crystal & symmetry & case & theory & remark & ΔE$_{sub}$ [eV] \\
\hline
B1 GaN & - & lithium-on-gallium substitution, sublattice concentration 1/27 & DFT (PBEsol) & - & 0.77 \\
brownmillerite-type Sr$_{2}$In$_{2}$O$_{5}$ & - & aluminum-on-indium substitution (6-fold site), sublattice concentration 1/8 & HSE06 hybrid DFT & doubtful: it includes the strain energy of another functional's geometry & -3.44 \\
In$_{3}$AlAs$_{2}$Sb$_{2}$ & Cm & selenium-on-antimony substitution (site 1 of 4), sublattice concentration 1/8 & PET-MAD-S 1.6 (machine-learned potential) & - & -0.78 \\
Sc$_{4}$SiTe$_{3}$ & I4/mmm & nickel-on-silicon substitution, sublattice concentration 1/4 & BEEF-vdW & doubtful: it includes the strain energy of another functional's geometry & 1.20 \\
Ca2IrRhGe4 & Amm2 & Bi substituting for Ge (next to 1 Ge, 2 Ir and 1 Rh), 1 in 16 & HSE06 hybrid DFT & doubtful: it includes the strain energy of another functional's geometry & 0.63 \\
BaSn$_{2}$O$_{3}$ & Pca2$_{1}$ & arsenic-on-oxygen substitution (site 2 of 3), sublattice concentration 1/12 & rMS-RPBEl & doubtful: it includes the strain energy of another functional's geometry & 3.78 \\
ScNbPd$_{6}$ & P4/mmm & gold-on-palladium substitution (next to 4 Nb and 8 Pd), sublattice concentration 1/24 & N12 & - & 0.83 \\
La$_{2}$Pt$_{3}$Sn & P6$_{3}$/mmc & indium-on-tin substitution, sublattice concentration 1/6 & r2SCAN+SOC & doubtful: it includes the strain energy of another functional's geometry & 0.48 \\
PdAgO$_{3}$ & Cmmm & nitrogen-on-oxygen substitution (3-fold site), sublattice concentration 1/18 & MACE-MPA-0 (machine-learned potential) & - & 3.04 \\
RhCo$_{2}$Ni$_{3}$Al$_{6}$ & Amm2 & palladium-on-cobalt substitution (site 2 of 2), sublattice concentration 1/4 & WC & doubtful: it includes the strain energy of another functional's geometry & -0.23 \\
scheelite-type BaMoO4 & I41/a & Si substituting for O, 1 in 16 & DFT (PBEsol) & - & 6.74 \\
Sr$_{2}$VN$_{3}$ & C2/c & titanium-on-vanadium substitution, sublattice concentration 1/4 & r2SCAN+D3(BJ)-ATM & doubtful: it includes the strain energy of another functional's geometry & 1.25 \\
ZrNb$_{2}$CN$_{2}$ & P-3m1 & hafnium-on-zirconium substitution, sublattice concentration 1/4 & HSE06 hybrid DFT & - & 0.08 \\
La$_{3}$Bi$_{2}$S & P-3m1 & carbon-on-sulfur substitution, sublattice concentration 1/4 & SOGGA & doubtful: it includes the strain energy of another functional's geometry & 5.11 \\
Z phase (NbCrN) & - & tantalum-on-niobium substitution, sublattice concentration 1/8 & r2SCAN-L & - & 0.01 \\
CrRhAs & P31m & copper-on-chromium substitution, sublattice concentration 1/9 & DFT (PBEsol) & not the ground state & -0.17 \\